DFT results

zinc-blende gallium monophosphide (F-43m, #216) ((001)-plane biaxial strain: -0.8%) was studied in PBEsol, where its calculated Eg equals 1.37 eV. Measurements on unstrained GaP (zincblende, F-43m) find a band gap of 2.35 eV (0 K).